formula & space group & method & result \\
\hline
monoclinic Sr$_{5}$As$_{2}$S$_{2}$ & C2/m & r²SCAN & calculated band gap E$_{g}$ 0.94 eV \\
MoOBr2 & Immm & r²SCAN & largest transfer integral within the frontier d-band manifold 0.659 eV; variation in orbital energy among the frontier d orbitals 4.12 eV; frontier d-band width W 6.39 eV; dimensionality of the network of ions linked by large transfer integrals 2 \\
orthorhombic Cu$_{2}$ZnO$_{3}$ & F222 & r2SCAN+U & net magnetization 0.00 μ_B/atom \\
tetragonal LiAlGe$_{2}$As$_{4}$ & I$\bar{4}$ & r2SCAN+rVV10 & E$_{f}$ -0.30 eV atom⁻¹ \\